{"formula": "Mo diffusion along the Cu(111)/β-Si3N4(0001) coincidence interface", "case": "coincidence-site match of 9:1 surface cells, θ = 0°, Si3N4 strain -0.3%, -0.3%", "xc": "RPBE", "remark": "the same calculation in r2SCAN missed its lab check; an idealized interface", "segregation energy from its most stable site in bulk Cu (negative if bound) [eV]": -0.63}
{"formula": "chlorine incorporated in place of oxygen in an amorphous In-Ga-O network (In-to-Ga ratio of 1 to 1)", "case": "E_F at the CBM, chemical potentials referenced to ½Cl2 and ½O2", "xc": "DD-PBE0", "remark": "a learned potential made the glass; not checked against measurements", "standard deviation over sites of the formation energy (charge +1) [eV]": 0.36}
{"formula": "Si–H bond-breaking reaction of silicon with HF in aqueous media (cluster model: SiH(SiH3)2–H)", "case": "extra explicit waters: 2, etchant: 1 M, mechanism: associative", "xc": "LC-ωPBE-D3(BJ)/SMD//B3LYP-D4", "remark": "this method missed its lab check", "Gibbs energy of the reactant complex relative to the separated reactants (25 °C) [kJ/mol]": 27.5, "Gibbs energy of the first transition state relative to the separated reactants (Si-F forms and 2 H transfers, 25 °C) [kJ/mol]": 123.2, "Gibbs energy of the intermediate relative to the separated reactants (adduct, 25 °C) [kJ/mol]": 119.1, "Gibbs energy of the product complex relative to the separated reactants (25 °C) [kJ/mol]": -25.3}
{"formula": "a free-standing (011) film of 8 cation layers cut from polar orthorhombic (Pca21) HfO2", "case": "polar axis c, with 3 HCl taken up on each face per 37 Å² cell", "xc": "r2SCAN+rVV10", "remark": "not checked against measurements; it may have no barrier to the lower form; only metastable", "change from the bulk in the spacing between cation layers 1 and 2 (counted from the polarization's positive face) [%]": -7.8, "change from the bulk in the spacing between cation layers 2 and 3 (counted from the polarization's positive face) [%]": 4.1, "change from the bulk in the spacing between cation layers 3 and 4 (counted from the polarization's positive face) [%]": 0.7, "change from the bulk in the spacing between cation layers 5 and 6 (counted from the polarization's positive face) [%]": 2.1}
{"formula": "Ti2AlN", "sg": "No. 194", "case": "MAX-phase structure under uniaxial tensile stress along [0001], lateral and shear stresses relaxed to zero", "xc": "DFT-PBEsol", "true tensile stress (at 1% tensile strain) [GPa]": 2.55, "true tensile stress (at 2.5% tensile strain) [GPa]": 6.27, "true tensile stress (at 5% tensile strain) [GPa]": 12.2, "true tensile stress (at 7.5% tensile strain) [GPa]": 17.3, "true tensile stress (at 10% tensile strain) [GPa]": 21.6, "true tensile stress (at 12.5% tensile strain) [GPa]": 25.1}
{"formula": "Si(110) with a monolayer of H (one on each outermost Si atom)", "case": "etch step F2(g) → F (on a further H) + F (on the site's own Si), with the surface's Si-Si (the named bond) and Si-H parted, which frees HF, with the surface's Si-Si formed (the first reaction of F2 near the Si-Si back bond of (*Si)(*SiH)2SiF), simulation box with 1.25 nm² in-plane area", "xc": "r2SCAN+rVV10", "zero-point correction to the reaction energy (from the separated reactants to the product) [eV]": 0.08}
{"formula": "reaction HfCpNCl* → HfCpN* + Cl* on Hf/N-terminated HfN(100)", "xc": "harmonic transition-state theory on RPBE//rev-vdW-DF2", "log10 of the forward rate constant in s⁻¹ (200 °C)": 4.6, "log10 of the forward rate constant in s⁻¹ (300 °C)": 6.0, "log10 of the forward rate constant in s⁻¹ (400 °C)": 7.0, "log10 of the backward rate constant in s⁻¹ (300 °C, per site at unit coverages)": 6.7}
{"formula": "α-quartz SiO2(0001) surface with 9.7 F atoms/nm²", "case": "etch step (*O)SiF3 + H(g) → *O• + SiHF3(g) (H• breaking the last Si-O back bond, from the Si side; once the site has reacted with 1 HF), simulation box with 1.44 nm² in-plane area", "xc": "r2SCAN+rVV10", "remark": "one edge is a state of the slab's back", "highest occupied level of the slab (before the step, relative to vacuum) [eV]": -9.24, "lowest unoccupied level of the slab (before the step, relative to vacuum) [eV]": -2.67, "highest occupied level of the slab (after the step, with any gaseous product gone, relative to vacuum) [eV]": -8.94}